Simulation summary

According to r²SCAN+rVV10, triclinic C₁₆H₂₈Cl₆MnN₄ in #2 has a magnetic moment of 0.09 μB per atom.
At the r²SCAN+U level, monoclinic YbV₂O₆ in #12 shows a magnetic moment of 0.00 μB per atom.
According to r²SCAN, hexagonal AgCuO₂ in #194 has a magnetic moment of 0.00 μB per atom.
According to r²SCAN+U, trigonal CoPdIrO₆ in #163 has a magnetic moment of 0.00 μB per atom.
According to r²SCAN+rVV10, monoclinic Na₂Pa₂USe₆ in #12 has a magnetic moment of 0.00 μB per atom.
According to r²SCAN, rhombohedral NiMnS₃ in #148 has a magnetic moment of 0.20 μB per atom.
According to r²SCAN, orthorhombic Ti₃CrAl₂ in #65 has a magnetic moment of 0.00 μB per atom.
At the r²SCAN level, tetragonal Ba₉In₄H in #87 shows a magnetic moment of 0.03 μB per atom.